Computed values

At the DFT-r2SCAN level, ordered In0.25Ga0.25Al0.5N (P-6m2, No. 187) (pressurized to 6 GPa) shows an average electron effective mass of 0.21 m_0.
At the DFT-PBE level, InGaAlN3 (P3m1) shows an average electron effective mass of 0.12 m_0.
At the DFT-PBE level, CuLi2O8W2 (P-1, No. 2) (+3% axial strain in the [100] direction) shows an average electron effective mass of 1.31 m_0.
According to vdW-DF, Sn2S3Se (Imm2) (+2.4% uniaxial strain along [100], other dimensions held) has an average electron effective mass of 0.43 m_0.
At the DFT-PBE level, GeO6Si2 (C2, No. 5) (-3% strain along the [100] axis, no transverse cell relaxation) shows an average electron effective mass of 0.54 m_0.
At the DFT-PBEsol level, BiGa2LuO6 (P-3m1, No. 164) shows an average electron effective mass of 0.38 m_0.
According to PBE+D3(BJ), Mo4SSe5Te2 (Pm) (-0.75% uniaxial strain along [010]) (remark: doubtful) has an average electron effective mass of 0.55 m_0.
According to PBE+D2, IIn2P (P-6m2, No. 187) (remark: doubtful) has an average electron effective mass of 1.58 m_0.
According to DFT (LDA), P2SrZn2 (P-3m1, No. 164) (+4.5% shear, axes [11-20] and [0001]) (remark: doubtful) has an average electron effective mass of 0.37 m_0.
According to DFT (LDA), ScGaAlN3 (Imm2) has an average electron effective mass of 0.47 m_0.
According to DFT-PBEsol, Al5As4InP2 (Pmm2, No. 25) ((010) in-plane biaxial strain of +2.4%, no out-of-plane cell relaxation) has an average electron effective mass of 0.31 m_0.
According to DFT-PBE, ordered Ge1.5Si1.5N4 (R3, No. 146) (-0.5% axial strain in the [0001] direction) has an average electron effective mass of 0.34 m_0.
According to DFT-PBE, Li2O6SbV (P4/m, No. 83) has an average electron effective mass of 0.38 m_0.
At the DFT-r2SCAN level, PdPt3Sn4Ti4 (P-43m, No. 215) (+6.75% shear, axes [110] and [001]) shows an average electron effective mass of 1.38 m_0.
According to DFT-PBEsol, O5PbSe2 (P2_1/c, No. 14) (remark: doubtful) has an average electron effective mass of 1.93 m_0.
According to DFT (LDA), GaO6Pb2Sb (P4/mmm, No. 123) has an average electron effective mass of 0.20 m_0.